Simulation summary

* rock-salt MgO, Na_Mg-V_O, charge 0, spin 1/2, about C4v symmetry, nucleus: Mg with 5 O at 2.03 to 2.09 Å, with the most spin: PBEsol on HSE06 geometries (remark: the isotropic part lacks core polarization) isotropic part of the ²⁵Mg hyperfine tensor -17.3 MHz, anisotropic ²⁵Mg hyperfine coupling constant b (A∥ = a + 2b) -1.61 MHz